Compound & Symmetry & Theory & Result \\
\hline
Na2CuAlP2 & Ibam & PBEsol, quasi-harmonic to first order & αL (directional mean, 300 K, PBEsol) 21.6 10⁻⁶/K; GGA-PBEsol mean Grüneisen coefficient at 300 K 1.50; PBEsol thermal pressure coefficient at 300 K 3.17 MPa/K \\
CsMg₄Sb₂P & P4/mmm & r²SCAN+rVV10 & crystal density 3.61 g/cm^3; decomposition energy ΔEd (compound minus competing phases) 50 meV/atom; energy of cohesion 2.82 eV per atom \\